| Formula | Case | Theory | Remark | Change in adsorption energy relative to the clean surface (positive = weaker binding) [eV] |
|---|---|---|---|---|
| Ru(CO)3 adsorbed on Ru(0001) precovered with 7.9 O per nm² | 1.02 nm² cell | RPBE//rev-vdW-DF2 | the same calculation in rev-vdW-DF2 missed its lab check on clean surfaces; a ligand is bound by another atom than usual | 1.10 |